First-principles data

Compound; Space group; System; Functional; Remark; CBM depth below vacuum [eV]
rhombohedral ordered GaSe0.5S0.5; R3m; freestanding sheet, 1 layer; rev-vdW-DF2; doubtful; 4.0
Y2LuScO6; P21/c; (010) surface, 5.5 Å film; HISS; -; 2.0
monoclinic ordered MoS1.25Se0.5Te0.25; Pm; freestanding sheet, 1 layer; DFT (LDA); doubtful; 3.8
tetragonal AcSbOSe2; P4/nmm; freestanding sheet, 1 layer; DFT (LDA); -; 5.1